formula & space group & case & theory & lattice strain Δd/d0 of the (0001) planes [%] \\
\hline
lanthanum tin bromide (La2SnBr2) & R-3m, No. 166 & (0001) in-plane biaxial strain of +2% & HSE06+D3 & -1.836 \\
In3Ga5Se5S3 & P3m1 & -0.75% biaxial strain in the (0001) plane & r2SCAN+D3(BJ) & 0.441 \\
potassium lithium strontium phosphide (K2Li2SrP2) & R-3m, No. 166 & (0001) in-plane biaxial strain of -2% & r²SCAN & 5.063 \\
LaNiAl & P-62m & +2.4% biaxial strain in the (0001) plane & r²SCAN & -2.910 \\
barium nickel oxide (BaNiO3) & P6_3mc, No. 186 & (0001) in-plane biaxial strain of +0.75% & GGA-PBEsol & -0.208 \\
Cd2Zn3S2Te3 & R3m, No. 160 & (0001) in-plane biaxial strain of -1% & HSE & 0.687 \\
rubidium indium titanium chloride (RbIn2TiCl6) & R3, No. 146 & (0001) in-plane biaxial strain of +0.75% & GGA-PBEsol & -1.653 \\
GeSb2S4 & R3m, No. 160 & (0001) in-plane biaxial strain of +1.6% & rev-vdW-DF2 & -1.748 \\